First-principles data

compound & symmetry & system & functional & remark & mean atomic volume [Å^3/atom] \\
\hline
AlNi2 & #139 & - & MS-PBEl & - & 11 \\
CuScSe2 & #25 & P = 0.5 GPa & rVV10 & - & 24 \\
In2GaP2As & #8 & - & DFT-PBEsol & - & 24 \\
SnPbGe2 & #26 & - & DFT-HSE06 & - & 30 \\
Cs2Al2As2S & #12 & - & DFT (LDA) & - & 28 \\
Cs2MoBr5 & #123 & - & HISS & not the ground state & 40 \\
ordered TaMo1.5W0.5 & #65 & - & PET-OMat-S (machine-learned potential) & - & 17 \\
CaSiTeO6 & #149 & - & DFT-PBEsol & - & 12 \\
Y2BiO2 & I4/mmm & - & DFT-PBEsol & - & 20 \\
ScClIBr & #5 & - & rev-vdW-DF2 & - & 33 \\
Sr2ThCu2S5 & #12 & - & HISS+SOC & - & 23 \\
Ba2Cu3AgO4 & #12 & - & DFT-PBEsol & - & 17 \\
CoNi2AgAl4 & #123 & - & DFT-PBEsol & - & 13 \\
In3Al4P4As3 & #160 & P = 3 GPa & DFT-HSE06 & - & 23 \\
Cd2GeSiAs4 & I-4 & - & DFT-PBEsol & - & 24 \\
WPd4 & R-3m & - & DFT-PBEsol & - & 15 \\